First-principles data

Cr2MoVN4 (P-6m2) | HSE06 | D(E) averaged from about 0.2 eV below to about 0.2 eV above E_F 0.330 states/eV per atom
intermetallic WMnFeGa (F-43m, #216) | PBEsol+SOC | D(E) averaged from about 0.2 eV below to about 0.2 eV above E_F 0.167 states/eV per atom